DFT results

With r2SCAN, we obtain for a film with its surfaces parallel to the (11-20) planes of cadmium monosulfide (CdS) (approx. thickness 8 Å, Te instead of the outermost S) an electron affinity (EA) of 3.7 eV. Calculations on a 2D sheet of monoclinic ordered MoS<sub>0.5</sub>Se<sub>1.5</sub> (P2/m, no. 10) (3 ML) with LAK (remark: doubtful) yield an electron affinity (EA) of 3.9 eV. With PBE, we obtain for trigonal Li<sub>2</sub>SnN<sub>2</sub> (10-11) (P-3m1, no. 164) (5.1 Å slab) an electron affinity (EA) of 2.7 eV. Calculations on pyrite-type CdS<sub>2</sub> (001) (9.4 Å slab) with PBE+rVV10L yield an electron affinity (EA) of 3.9 eV. With PBE, we obtain for a 2D sheet of ordered MoSe<sub>0.5</sub>S<sub>0.5</sub>Te (remark: doubtful) an electron affinity (EA) of 3.5 eV. Calculations on wolframite-type scandium orthotantalate (010) (P2/c, no. 13) (11.3 Å slab) with PBEsol yield an electron affinity (EA) of 3.0 eV. Calculations on a 2D sheet of AlB<sub>2</sub>N<sub>3</sub> with PBEsol yield an electron affinity (EA) of 1.6 eV. With LDA, we obtain for monoclinic ordered Sn<sub>0.25</sub>Si<sub>0.75</sub> (100) (P2/m, no. 10) (H-terminated 17.1 Å slab) an electron affinity (EA) of 4.2 eV. Calculations on a film with its surfaces parallel to the (001) planes of common salt (NaCl) (approx. thickness 14 Å, K instead of the outermost Na) with PBEsol yield an electron affinity (EA) of 0.8 eV. Calculations on a 2D sheet of monoclinic Hf<sub>2</sub>TiSnS<sub>8</sub> (Pm, no. 6) (2 ML) with HSE03 (remark: doubtful) yield an electron affinity (EA) of 5.7 eV. With PBEsol, we obtain for rhombohedral CdPbSSe (11-20) (R3m, no. 160) (8.1 Å slab) an electron affinity (EA) of 3.7 eV. With PBE, we obtain for the (010) surface of Ta2O5 (Pmmn) (19.7 Å film) an electron affinity (EA) of 4.5 eV. Experiment gives Ta2O5 (phase not stated) an electron affinity of 3.3 eV. Calculations on a 2D sheet of trigonal ordered SnSe<sub>0.5</sub>S<sub>1.5</sub> (P-3m1, no. 164) (layer count 1) with vdW-DF-cx yield an electron affinity (EA) of 5.3 eV. Calculations on rhombohedral InGaS<sub>3</sub> (11-20) (R3c, no. 161) (6.4 Å slab) with HSE06@PBE yield an electron affinity (EA) of 4.8 eV. Calculations on the (10-11) surface of Li6TeO6 (R-3) (15.0 Å film) with HSE06@PBE yield an electron affinity (EA) of 1.9 eV. With HSEsol, we obtain for the (101) surface of Sc2BiO4Br (P4/mmm) (3.6 Å film) an electron affinity (EA) of 3.1 eV. With PBEsol, we obtain for the (11-20) surface of MgSnN2 (R3m) (5.1 Å film) an electron affinity (EA) of 4.8 eV. Calculations on a film with its surfaces parallel to the (10-10) planes of gallium mononitride (GaN) (thickness: approx. 11 Å) with HSE06@PBE yield an electron affinity (EA) of 3.9 eV. Calculations on a 2D sheet of ordered Sb<sub>2</sub>Te<sub>2.5</sub>S<sub>0.5</sub> with PBE0@PBE yield an electron affinity (EA) of 3.7 eV. With PBEsol, we obtain for a 2D sheet of ordered In<sub>0.75</sub>Ga<sub>0.25</sub>Se (remark: doubtful) an electron affinity (EA) of 4.4 eV. Calculations on cubic cadmium(II) selenide (110) (F-43m, no. 216) (6.6 Å slab) with PBE yield an electron affinity (EA) of 4.2 eV. Measurements on CdSe (hexagonal, P63mc) find an electron affinity of 4.95 eV. With PBEsol, we obtain for trigonal ordered Cd<sub>0.5</sub>Hg<sub>0.5</sub>Te (11-20) (P3m1, no. 156) (6.9 Å slab) an electron affinity (EA) of 3.9 eV. Calculations on tetragonal Pb<sub>4</sub>SnSe<sub>5</sub> (100) (I4/mmm, no. 139) (4.4 Å slab) with r2SCAN yield an electron affinity (EA) of 3.3 eV. With PBEsol, we obtain for trigonal SnSi<sub>5</sub> (11-20) (P3m1, no. 156) (H-terminated 7.9 Å slab) an electron affinity (EA) of 3.6 eV. With PBEsol, we obtain for orthorhombic NaGeNO (100) (Pca2<sub>1</sub>, no. 29) (11.2 Å slab) an electron affinity (EA) of 3.3 eV. Calculations on a 2D sheet of monoclinic BiSbSeTe<sub>2</sub> (C2/m, no. 12) (2 ML) with HSE06@PBE yield an electron affinity (EA) of 4.3 eV. Calculations on anosovite-type tritantalum pentanitride (001) (15.5 Å slab) with LDA yield an electron affinity (EA) of 4.0 eV. With PBE, we obtain for rhombohedral B<sub>2</sub>NP (11-20) (R3m, no. 160) (7.3 Å slab) an electron affinity (EA) of 4.8 eV. Calculations on a 2D sheet of hexagonal WSTe (P6<sub>3</sub>mc, no. 186) (2 ML) with optB88-vdW (remark: doubtful) yield an electron affinity (EA) of 3.1 eV. With HSE06, we obtain for a 2D sheet of ordered W<sub>0.5</sub>Mo<sub>0.5</sub>SSe (remark: doubtful) an electron affinity (EA) of 4.2 eV. Calculations on rhombohedral ordered ZnS<sub>0.4</sub>Te<sub>0.6</sub> (11-20) (R3m, no. 160) (4.1 Å slab) with PBEsol yield an electron affinity (EA) of 3.0 eV. With r2SCAN, we obtain for a 2D sheet of trigonal HfPt<sub>3</sub>Se<sub>4</sub>Te<sub>4</sub> (P3m1, no. 156) (2 ML) (remark: doubtful) an electron affinity (EA) of 5.5 eV.